Calculated properties

## rhombohedral Al1 N2 Sc1 (#166), (101̄0)-plane biaxial strain: +0.5%
rev-vdW-DF2 results
mh* (harmonic average over directions): 0.482 m0
strain-induced change in total energy: 0.731 meV/atom
direction-averaged in-plane stress σip (positive for tension): 2.387 GPa

## rhombohedral Li1 Nb1 S3 (#161), (0001) in-plane biaxial strain of -4.5%, no out-of-plane cell relaxation
GGA-PBE results
mh* (harmonic average over directions): 0.540 m0
strain-induced change in total energy: 30.03 meV/atom
direction-averaged in-plane stress σip (positive for tension): -6.010 GPa